Calculated properties

We ran GGA-PBEsol on cluster of 4 In atoms on Ir(111) (most stable cluster geometry obtained, surface reaction not included) (remark: the same calculation in r2SCAN+rVV10 missed its lab check; a larger cell may hold a lower, longer shape) and found that its energy gain per atom on clustering of isolated adatoms (positive if clustering is favourable) is 0.08 eV, its E_detach (one atom to an isolated adatom) is 0.09 eV, its cohesive energy per atom of the adsorbed cluster, including its bonding to the surface, vs. free atoms (positive = bound) is 3.67 eV and its reaction energy for dissociation into adsorbed fragments of 2 and 2 atoms is 0.22 eV. We ran r²SCAN+rVV10 on a 6-atom In cluster on Rh(111) (lowest form found, unreacted with the surface) (remark: this method missed its lab check; a larger cell may hold a lower, longer shape; the program warned about an electronic state; the slab's magnetism may be an artefact) and found that its energy gain per atom on clustering of isolated adatoms (positive if clustering is favourable) is 0.11 eV, its E_detach (one atom to an isolated adatom) is 0.14 eV, its cohesive energy per atom of the adsorbed cluster, including its bonding to the surface, vs. free atoms (positive = bound) is 3.84 eV, its reaction energy for dissociation into adsorbed fragments of 4 and 2 atoms is 0.25 eV and its reaction energy for dissociation into adsorbed fragments of 3 and 3 atoms is 0.30 eV. When a manganese cluster of 3 atoms on Ru(0001) precovered with a complete H layer in fcc threefold hollows (most stable cluster geometry obtained, surface reaction not included) is calculated with r²SCAN+rVV10 (remark: this method missed its lab check; rests on an intact structure that is metastable against reacting with the surface), the energy gain per atom on clustering of isolated adatoms (positive if clustering is favourable) is 0.31 eV, the E_detach (one atom to an isolated adatom) is 0.69 eV and the cohesive energy per atom of the adsorbed cluster, including its bonding to the surface, vs. free atoms (positive = bound) is 2.93 eV. We ran r²SCAN+rVV10 on a 4-atom Sn cluster on monolayer h-BN (lowest form found, unreacted with the surface) (remark: this method missed its lab check) and found that its energy gain per atom on clustering of isolated adatoms (positive if clustering is favourable) is 1.91 eV, its E_detach (one atom to an isolated adatom) is 3.19 eV, its cohesive energy per atom of the adsorbed cluster, including its bonding to the surface, vs. free atoms (positive = bound) is 2.46 eV and its reaction energy for dissociation into adsorbed fragments of 2 and 2 atoms is 3.96 eV. We ran rev-vdW-DF2 on Zn_3 cluster on graphene (most stable cluster geometry obtained, surface reaction not included) (remark: the same calculation in r2SCAN+rVV10 missed its lab check) and found that its energy gain per atom on clustering of isolated adatoms (positive if clustering is favourable) is 0.06 eV, its E_detach (one atom to an isolated adatom) is 0.16 eV, its energy per atom above the bulk-metal reference is 0.91 eV and its cohesive energy per atom of the adsorbed cluster, including its bonding to the surface, vs. free atoms (positive = bound) is 0.19 eV. We ran RPBE on a 3-atom Mn cluster on Cu(100) (lowest form found, unreacted with the surface) (remark: the same calculation in r2SCAN+rVV10 missed its lab check) and found that its energy gain per atom on clustering of isolated adatoms (positive if clustering is favourable) is 0.26 eV, its E_detach (one atom to an isolated adatom) is 0.41 eV and its cohesive energy per atom of the adsorbed cluster, including its bonding to the surface, vs. free atoms (positive = bound) is 2.41 eV. When a 6-atom In cluster on monolayer MoSe2 (lowest form found, unreacted with the surface) is calculated with rev-vdW-DF2 (remark: the same calculation in r2SCAN+rVV10 missed its lab check; a larger cell may hold a lower, longer shape), the energy gain per atom on clustering of isolated adatoms (positive if clustering is favourable) is 0.59 eV, the E_detach (one atom to an isolated adatom) is 0.92 eV, the cohesive energy per atom of the adsorbed cluster, including its bonding to the surface, vs. free atoms (positive = bound) is 1.76 eV, the reaction energy for dissociation into adsorbed fragments of 4 and 2 atoms is 1.17 eV and the reaction energy for dissociation into adsorbed fragments of 3 and 3 atoms is 1.69 eV. When a cluster of 3 Co atoms on Si(111) with each top Si atom bonded to one CH3 (most stable cluster geometry obtained, surface reaction not included) is calculated with r²SCAN+rVV10 (remark: this method missed its lab check; may include a change of the surface itself; an atom lies within the surface; the lowest form lies wholly beneath the top layer; the flat form isn't level), the energy gain per atom on clustering of isolated adatoms (positive if clustering is favourable) is 0.37 eV, the E_detach (one atom to an isolated adatom) is 0.76 eV and the cohesive energy per atom of the adsorbed cluster, including its bonding to the surface, vs. free atoms (positive = bound) is 3.64 eV. When the RuAl(110)-supported Ag_2 cluster (bare support) (most stable cluster geometry obtained, surface reaction not included) is calculated with GGA-PBEsol (remark: the same calculation in r2SCAN+rVV10 missed its lab check), the energy gain per atom on clustering of isolated adatoms (positive if clustering is favourable) is 0.13 eV, the E_detach (one atom to an isolated adatom) is 0.26 eV, the energy per atom above the bulk-metal reference is 0.17 eV and the cohesive energy per atom of the adsorbed cluster, including its bonding to the surface, vs. free atoms (positive = bound) is 2.92 eV. When Al6 cluster adsorbed on monolayer MoTe2 (most stable cluster geometry obtained, surface reaction not included) is calculated with HSE06+D3(BJ)//r²SCAN+rVV10 (remark: the same calculation in r2SCAN+rVV10 missed its lab check), the energy gain per atom on clustering of isolated adatoms (positive if clustering is favourable) is 0.63 eV, the cohesive energy per atom of the adsorbed cluster, including its bonding to the surface, vs. free atoms (positive = bound) is 2.46 eV and the reaction energy for dissociation into adsorbed fragments of 4 and 2 atoms is 2.10 eV. We ran GGA-PBEsol on Rh_2 adsorbed on C54-phase TiSi2(001), clean surface (putative ground state, reactive adsorption included) (remark: the same calculation in r2SCAN+rVV10 missed its lab check; may include a change of the surface itself; it reacts with the surface, and a lower structure may well be missing; the thin slab distorts; the surface is metastable, as it has a lower form) and found that its energy gain per atom on clustering of isolated adatoms (positive if clustering is favourable) is 0.32 eV, its energy per atom above the bulk-metal reference is -1.59 eV and its cohesive energy per atom of the adsorbed cluster, including its bonding to the surface, vs. free atoms (positive = bound) is 8.27 eV. We ran r²SCAN+rVV10 on the ZrN(100)-supported Mn_5 cluster (bare support) (most stable cluster geometry obtained, surface reaction not included) (remark: this method missed its lab check) and found that its energy gain per atom on clustering of isolated adatoms (positive if clustering is favourable) is 0.67 eV, its E_detach (one atom to an isolated adatom) is 1.00 eV, its cohesive energy per atom of the adsorbed cluster, including its bonding to the surface, vs. free atoms (positive = bound) is 2.79 eV and its reaction energy for dissociation into adsorbed fragments of 3 and 2 atoms is 1.68 eV. We ran r²SCAN+rVV10 on Ti_3/β-Si3N4(0001) (bare surface) (putative ground state, reactive adsorption included) (remark: this method missed its lab check; may include a change of the surface itself; it reacts with the surface, and a lower structure may well be missing; the surface is metastable, as it has a lower form) and found that its energy gain per atom on clustering of isolated adatoms (positive if clustering is favourable) is -0.37 eV, its energy per atom above the bulk-metal reference is -1.94 eV and its cohesive energy per atom of the adsorbed cluster, including its bonding to the surface, vs. free atoms (positive = bound) is 6.81 eV. When Nb_3 on TiN(111):O, with O in all sites of the next N layer (most stable cluster geometry obtained, surface reaction not included) is calculated with GGA-PBEsol (remark: the same calculation in r2SCAN+rVV10 missed its lab check; rests on an intact structure that is metastable against reacting with the surface; an idealized termination), the energy gain per atom on clustering of isolated adatoms (positive if clustering is favourable) is -0.21 eV and the energy per atom above the bulk-metal reference is 1.80 eV. When a supported Mg cluster of 6 atoms on α-SiO2(101) (cristobalite) with 4.9 single SiOH/nm² (most stable cluster geometry obtained, surface reaction not included) is calculated with rev-vdW-DF2 (remark: the same calculation in r2SCAN+rVV10 missed its lab check; may include a change of the surface itself), the energy gain per atom on clustering of isolated adatoms (positive if clustering is favourable) is 0.31 eV, the E_detach (one atom to an isolated adatom) is 0.33 eV, the energy per atom above the bulk-metal reference is 0.89 eV, the cohesive energy per atom of the adsorbed cluster, including its bonding to the surface, vs. free atoms (positive = bound) is 0.48 eV, the reaction energy for dissociation into adsorbed fragments of 4 and 2 atoms is 0.64 eV and the reaction energy for dissociation into adsorbed fragments of 3 and 3 atoms is 1.03 eV. When a 4-atom Mn cluster on bare InP(110) (lowest form found, unreacted with the surface) is calculated with GGA-PBEsol (remark: the same calculation in r2SCAN+rVV10 missed its lab check; an atom lies within the surface; the intact adatom is only metastable; rests on an intact structure that is metastable against reacting with the surface; its magnetic state differs between methods), the energy gain per atom on clustering of isolated adatoms (positive if clustering is favourable) is 0.84 eV and the E_detach (one atom to an isolated adatom) is 1.62 eV.